When Mn2PF in R-3m is calculated with DFT (PBEsol), the theoretical smallest direct gap is 0.871 eV.

When Mg3SeTe2 in Imm2 (ε_biax = +2.25% in the (010) plane, all other strains zero) is calculated with r2SCAN meta-GGA, the mean distance to the nearest neighbour is 2.692 Å, the shortest distance from Te to its first shell of neighbours is 2.824 Å and the longest distance from Te to its first shell of neighbours is 2.830 Å.